Simulation summary

## Ga3Rh2RuSc3 (P-62m)
r2SCAN results
resistivity times mean free path along worst axis: 15.6 ×10⁻¹⁶ Ω m²

## SrRhZn3 (C2/m)
r2SCAN results
resistivity times mean free path along worst axis: 44.6 ×10⁻¹⁶ Ω m²

## AlCScZr2 (P4/mmm)
r2SCAN results
resistivity times mean free path along worst axis: 17.6 ×10⁻¹⁶ Ω m²

## Ag5Al7Y (Imm2)
r2SCAN results
resistivity times mean free path along worst axis: 24.2 ×10⁻¹⁶ Ω m²

## Al5PdSr (P4/mmm)
r2SCAN results
resistivity times mean free path along worst axis: 30.9 ×10⁻¹⁶ Ω m²

## AlCu2La6 (Immm)
r2SCAN results
resistivity times mean free path along worst axis: 29.5 ×10⁻¹⁶ Ω m²

## Cu2Au3Zn4 (Immm)
r2SCAN results
resistivity times mean free path along worst axis: 9.80 ×10⁻¹⁶ Ω m²

## Cs2CdF5 (P4/mmm)
r2SCAN results
resistivity times mean free path along worst axis: 184 ×10⁻¹⁶ Ω m²
spin polarisation of current: -100 %

## BiPSb (P-1)
r2SCAN+rVV10 results
resistivity times mean free path along worst axis: 91.3 ×10⁻¹⁶ Ω m²

## As3NS3Sc8 (R-3m)
r2SCAN results
resistivity times mean free path along worst axis: 23.4 ×10⁻¹⁶ Ω m²

## LaMg4Zn (P-62m)
r2SCAN results
resistivity times mean free path along worst axis: 58.4 ×10⁻¹⁶ Ω m²

## Ge2Rh3Y (Imma)
r2SCAN results
resistivity times mean free path along worst axis: 88.4 ×10⁻¹⁶ Ω m²

## AgMnPt6 (P4/mmm)
r2SCAN results
resistivity times mean free path along worst axis: 11.6 ×10⁻¹⁶ Ω m²

## AgBiNiTe3 (Pnma)
r2SCAN+rVV10 results
resistivity times mean free path along worst axis: 103 ×10⁻¹⁶ Ω m²

## Ga16Rh3Y4 (P4/mmm)
r2SCAN results
resistivity times mean free path along worst axis: 71.4 ×10⁻¹⁶ Ω m²

## LaSi4Y2 (Immm)
r2SCAN results
resistivity times mean free path along worst axis: 52.2 ×10⁻¹⁶ Ω m²

## Ca2GaIr2Zn3 (Cm)
r2SCAN results
resistivity times mean free path along worst axis: 41.7 ×10⁻¹⁶ Ω m²

## Ga4PdPtSr2 (Amm2)
r2SCAN results
resistivity times mean free path along worst axis: 20.8 ×10⁻¹⁶ Ω m²

## Ca2CuGa7 (P4mm)
r2SCAN results
resistivity times mean free path along worst axis: 88.3 ×10⁻¹⁶ Ω m²

## CuNi14Sn (Amm2)
r2SCAN results
resistivity times mean free path along worst axis: 10.9 ×10⁻¹⁶ Ω m²
spin polarisation of current: 55 %

## Pd8Cu2S (Immm)
r2SCAN results
resistivity times mean free path along worst axis: 15.5 ×10⁻¹⁶ Ω m²

## N4ScYZr2 (Imma)
r2SCAN results
resistivity times mean free path along worst axis: 13.9 ×10⁻¹⁶ Ω m²

## Ba2Ca (Pnma)
r2SCAN results
resistivity times mean free path along worst axis: 86.5 ×10⁻¹⁶ Ω m²

## Ga2Sc5Te2 (Cmce)
r2SCAN results
resistivity times mean free path along worst axis: 58.2 ×10⁻¹⁶ Ω m²
spin polarisation of current: 90 %

## Cr2FeN (Cmcm)
r2SCAN results
resistivity times mean free path along worst axis: 117 ×10⁻¹⁶ Ω m²

## La3Pd2Al4 (C2/m)
r2SCAN results
resistivity times mean free path along worst axis: 23.8 ×10⁻¹⁶ Ω m²

## InLaMg2Sn (Cmcm)
r2SCAN results
resistivity times mean free path along worst axis: 33.1 ×10⁻¹⁶ Ω m²

## CaRh3Ta2 (P4/mmm)
r2SCAN results
resistivity times mean free path along worst axis: 53.1 ×10⁻¹⁶ Ω m²

## FeNiPdPt (I-4m2)
r2SCAN results
resistivity times mean free path along worst axis: 10.2 ×10⁻¹⁶ Ω m²
spin polarisation of current: 61 %

## Ir6Si4Yb (P-6m2)
r2SCAN results
resistivity times mean free path along worst axis: 34.3 ×10⁻¹⁶ Ω m²

## ORuZr6 (P-1)
r2SCAN results
resistivity times mean free path along worst axis: 38.9 ×10⁻¹⁶ Ω m²

## Hg3Th (P63/mmc)
r2SCAN results
resistivity times mean free path along worst axis: 18.2 ×10⁻¹⁶ Ω m²